Calculated properties

With PBEsol, we obtain for a neutral P-on-As antisite (site 2 of 2) in Al5P3As2 (space group R3m) (30-atom cell, from the pure elements) a formation energy of -0.3 eV.
With PW91, we obtain for the neutral In self-interstitial in GaInTe2 (space group R-3m) (vs. pure elements, 28 atoms/cell) (remark: doubtful: it includes the strain energy of another functional's geometry) a formation energy of 2.6 eV.
Calculations on a neutral Sn vacancy in GeSi2C2Sn (space group P3m1) (24-atom cell, from the pure elements) with PET-OMat-S (machine-learned potential) yield a formation energy of 3.5 eV.
With PBE+D3(BJ), we obtain for a neutral missing Se atom in Na2SeO (space group P4/mmm) (vs. pure elements, 32 atoms/cell) (remark: doubtful: it includes the strain energy of another functional's geometry) a formation energy of 0.5 eV.
Calculations on a neutral Al antisite on the As site (next to 4 In) in Al2GaIn2As5 (space group Cm) (vs. pure elements, 30 atoms/cell) with PBE+D3(BJ) (remark: doubtful: it includes the strain energy of another functional's geometry) yield a formation energy of 2.2 eV.
Calculations on a neutral P vacancy (site 1 of 3) in a sheet of SiP (36-atom cell, Si-rich) with LDA (remark: doubtful: it includes the strain energy of another functional's geometry) yield a formation energy of 2.7 eV.
Calculations on a neutral Li antisite on the Nb site in lithium niobite (LiNbO2) (vs. pure elements, 32 atoms/cell) with MACE-MPA-0 (machine-learned potential) yield a formation energy of 0.2 eV.
Calculations on a neutral Na vacancy in Na2LiRh3O6 (space group C2/m) (36-atom cell, from the pure elements) with r2SCAN+D3(BJ) (remark: doubtful: it includes the strain energy of another functional's geometry) yield a formation energy of 2.9 eV.
Calculations on a neutral missing P atom (site 1 of 3) in GaInPAs (space group P1) (vs. pure elements, 24 atoms/cell) with PBE (remark: doubtful) yield a formation energy of 2.1 eV.
With PET-OMat-S (machine-learned potential), we obtain for a neutral Se-on-Mg antisite in MgCdSe2 (space group R3m) (28-atom cell, from the pure elements) a formation energy of 4.0 eV.
Calculations on the neutral Ti self-interstitial in Ti3ZrO8 (space group Pm) (vs. pure elements, 24 atoms/cell) with r2SCAN+rVV10 (remark: doubtful: it includes the strain energy of another functional's geometry) yield a formation energy of 0.3 eV.
Calculations on a neutral interstitial Cu atom in Ga3PAsSb (space group P3m1) (vs. pure elements, 24 atoms/cell) with PBE+D3(BJ) (remark: doubtful: it includes the strain energy of another functional's geometry) yield a formation energy of 2.1 eV.